Simulation summary

RuSi (space group Pm$\bar{3}$m, #221), bound O–vacancy pair, with the vacancy on the Si site,, O next to 1 Si; r2SCAN (remark: rough, from a coarse k-mesh); relaxation volume 4.6 Å³
Al$_2$O$_3$, O knock-on, corundum structure, bonded to 4 Al, 190-atom cell at 0 K, kicked along [0.96 -1 0.04 0.74], 29° from pointing at a bonded neighbour, on a line that passes 0.8 Å from the O atom 2.6 Å ahead, one trajectory after a recoil of 46.9 eV; HSE06 on r²SCAN geometries (remark: not checked against measurements); potential energy over the perfect crystal's (at the trajectory's highest frame) 34.38 eV
single substitutional Ge impurity in the surface plane of Rh(111); rev-vdW-DF2; height of Ge above the clean surface's top atoms 0.05 Å; displacement of Ge from the lattice site 0.05 Å; distance from Ge to the nearest Rh 2.69 Å; Bader charge of Ge 0.34 e; largest displacement of a host atom 0.02 Å
gallium zinc oxide (amorphous, 1 Ga per 5 Zn), Zn atom (neighbours O at 1.93, 1.99 and 2.01 Å; nearest metal Zn at 2.81 Å; 2.44 Å from the defect) at an O vacancy holding one H (charge 0; as H on metal; the missing O was bonded to 5 Zn; nearest metals Zn at 2.0 Å, Zn at 2.2 Å, Zn at 2.2 Å, Zn at 2.4 Å and Zn at 2.4 Å); HSE06 on r²SCAN geometries (remark: a learned potential made the glass; it may ionize in a larger cell; this form is never the stable one in HSE06); net s spin on the atom (in its PAW sphere) 0.055 electrons; net p spin on the atom (in its PAW sphere) 0.044 electrons; net d spin on the atom (in its PAW sphere) 0.013 electrons
loss of one O atom from adsorbed CH$_3$O to the Ru(10$\bar{1}$5) surface, leaving CH$_3$* and O*; optB88-vdW//rev-vdW-DF2 (remark: not checked against measurements); reaction energy (each species adsorbed separately) -0.85 eV
clean TiN(100) slab, surface Ti atom (bonded to 5 N, and to N of the adsorbate; 0.2 Å above the adsorbate-free surface's top heavy atom) beside intact adsorbed NO, coverage 0.86 per nm²; r²SCAN ΔSCF on r²SCAN+rVV10 geometries (remark: its lab check passed, but had no case like this); core-level Ti 2p3/2 binding-energy shift (relative to the substrate's own line) -0.09 eV; initial-state part of the Ti 2p3/2 shift (relative to the substrate's own line) -0.52 eV; final-state (screening) part of the Ti 2p3/2 shift (relative to the substrate's own line) 0.43 eV
clean W(110), ordered monolayer of the thiol C7H8S (R-SH → RS* + ½ H2, R = benzyl), 4.72 molecules per nm², 2 per cell; rev-vdW-DF2; mean number of bonds to the surface 2.5 per molecule; mean bond length from the molecule's S to the surface's W 2.48 Å
aqueous cleavage of the Si-Si bond of Si(NH2)3-SiH3 (a cluster model of silicon-rich nitride) by HF, 3 further explicit waters, etchant at 1 mol/L, associative path; PBE0-D3(BJ)/SMD//B3LYP-D4 (remark: this method missed its lab check); Gibbs energy of the third intermediate relative to the separated reactants (adduct, 25 °C) -57.2 kJ/mol; Gibbs energy of the fourth transition state relative to the separated reactants (Si-F forms, 25 °C) -7.4 kJ/mol; Gibbs energy of the fourth intermediate relative to the separated reactants (adduct, 25 °C) -47.3 kJ/mol; Gibbs energy of the fifth transition state relative to the separated reactants (Si-Si breaks, 25 °C) -8.8 kJ/mol; Gibbs energy of the fifth intermediate relative to the separated reactants (with the bond broken and a new group on the center, 25 °C) -55.0 kJ/mol; Gibbs energy of the sixth transition state relative to the separated reactants (H transfer, 25 °C) -49.5 kJ/mol
wurtzite GaN (space group P63mc), Ag on Ga's site, charge -2; r2SCAN; displacement of Ag from the lattice site 0.09 Å
aqueous-phase acidic hydrolysis of the silicon–nitrogen bond by H$_3$O⁺ in silicon nitride modeled as the SiF$_3$-NH$_2$ cluster, 3 further explicit waters, etchant at 1 mol/L, associative path; r²SCAN-D4/SMD//B3LYP-D4 (remark: this method missed its lab check; in ωB97M-V/SMD it lies below a neighboring minimum, so is no barrier from that side; probably too high, as the hydronium must stay beside the bond); Gibbs energy of the second transition state relative to the separated reactants (H transfer, 25 °C) 22.9 kJ/mol
reaction H$_2$NCH$_2$CH$_2$NH$_2$(g) + e⁻ → CH$_2$NH$_2$⁺(g) + CH$_2$NH$_2$(g) + 2e⁻, parent molecule: ethylenediamine; CCSD(T)//ωB97X-D3(BJ); thermochemical threshold energy at 0 K 9.45 eV
a-InGaZnO$_4$ cooled at a rate of 270 × 10¹² K/s, In atom (with a share of the trapped electrons; neighbours O at 2.14, 2.24, 2.25 and 2.48 Å; nearest metal In at 2.86 Å; 1.78 Å from the defect) at an O vacancy holding one H (charge -1; as H on metal; the missing O was bonded to 2 In and 1 Ga; nearest metals In at 1.8 Å, Ga at 2.1 Å, In at 2.4 Å, In at 3.5 Å and Ga at 3.5 Å); LAK on r²SCAN geometries (remark: such values missed their lab check, which had only other elements; a learned potential made the glass; it may ionize in a larger cell; metals trap two of the electrons, and in HSE06 such forms are almost never as stable as charge +1); quadrupole coupling C_Q of ¹¹⁵In 302 MHz; field-gradient asymmetry η 0.81
alpha-quartz SiO2 (space group P3221), As on Si's site next to interstitial H, charge 0, C1 symmetry, local vibrational mode: the highest of 4, mainly a stretch of O-H; HSE06 at r²SCAN's lattice; harmonic wavenumber 3643 cm-1
a free-standing (011) film of 8 cation layers cut from monoclinic (P21/c) ZrO2, bare; r²SCAN+rVV10 (remark: not checked against measurements); mean cation Bader charge in cation layer 1 (counted from the surface, mean of both faces) 2.60 e; mean cation Bader charge in cation layer 2 (counted from the surface, mean of both faces) 2.66 e; mean cation Bader charge in cation layer 3 (counted from the surface, mean of both faces) 2.67 e; mean cation Bader charge in cation layer 4 (counted from the surface, mean of both faces) 2.67 e
regular Si atom (as a self-trapping site) near the interface of monoclinic HfO2(001) on amorphous SiO2, 0.6 Å into the amorphous SiO2 from interface 1, at a site bonded to 4 O; HSE06 (remark: one site in one model; the carrier is trapped on other atoms nearby); net spin moment (charge state +1) 1 μB; largest Hirshfeld spin of one atom, on O (charge state +1) 0.52 μB
m-HfO$_2$, C at the O position (CO), on the O site with 3 Hf neighbours at a mean 2.08 Å, net spin 1 μB at charge +5 and 0 μB at charge +4; DD-r²SCAN (remark: it has rearranged away from the named sites; one charge is never the lowest (negative U); such values missed their lab check); vertical emission energy if radiative (electron capture at charge +5) 1.62 eV
gaseous MoCl3(OH)2; PBE0-D3(BJ); dipole moment 2.21 D; HOMO energy -7.48 eV; computed HOMO-LUMO gap 2.76 eV; zero-point energy 81.7 kJ/mol; standard entropy at 298 K 407 J/(mol K); harmonic wavenumber of the strongest infrared band 655 cm-1
Ca-doped tetragonal (P42/nmc) HfO$_2$ with Ca on 3.12% of cation sites and compensating vacancies on 1.56% of O sites, clamped to the polar phase's (001) plane at 0% biaxial strain, in its own lowest orientation, one quasi-random Hf31CaO63 cell; LDA (remark: the same calculation in r2SCAN+rVV10 missed its lab check); energy relative to the polar Pca21 film 56.2 meV per formula unit
Si dangling bond (backed by two Ge and one Si) with added CH3 near the interface of HfO2/SiO2 on Si0.75Ge0.25(001) strained to Si, 0.6 Å into the Si0.75Ge0.25 from interface 4, the lower (001) face of Si0.75Ge0.25 against SiO2; HISS (remark: one site in one model; shallow levels aren't counted; a lower structure may be missing); stable charge across the gap of Si0.75Ge0.25 0.00 e
gas-phase dissociation AsMe2(iPr) → AsMe2 + iPr; r²SCAN-D4//ωB97X-D3(BJ) (remark: not checked against measurements); bond dissociation energy at 0 K 2.26 eV
bare W(110) vs. amorphous Si$_3$N$_4$ (4.3 nm⁻² NH$_2$, 4.3 nm⁻² NH), initial uptake of triethylaluminium after the inhibitor aniline (100 Pa; a full layer wherever it stays), precursor at 10 Pa; transition-state theory on rev-vdW-DF2//r²SCAN+rVV10 (no better than guessing on published processes) (remark: this method missed its lab check on sticking probabilities; first steps on ideal surfaces, not a film's selectivity; one patch of a glass that a learned potential made; the slab has a lower form; this approach missed its lab check on selectivity; uptake on W(110) may be too high); log10 of the uptake rate on W(110) over that on Si3N4 (150 °C) 0.1; log10 of the uptake rate on W(110) over that on Si3N4 (250 °C) 0.9; log10 of the uptake rate on W(110) over that on Si3N4 (350 °C) 0.9
gas-phase dissociation Sn(SiMe3)Cl3⁺ → SnCl3 + SiMe3⁺; ωB97M-V//ωB97X-D3(BJ) (remark: not checked against measurements); dissociation energy at 0 K 0.18 eV
electron attachment to an isolated SeO(OH)$_2$ molecule with dissociation into neutral SeO(OH) and the OH⁻ anion; PBE0-D3(BJ)//ωB97X-D3(BJ) (remark: not checked against measurements); thermochemical threshold energy at 0 K 1.18 eV
gaseous RuF3(OH)⁻, quartet, anion of: trifluoro(hydroxo)ruthenium; ωB97X-D3(BJ); shortest Ru-F distance (center to ligand) 1.892 Å; longest Ru-F distance (center to ligand) 1.916 Å; Ru-O distance 1.917 Å; smallest F-Ru-F angle 91 degrees; largest F-Ru-F angle 178 degrees; smallest F-Ru-O angle 87 degrees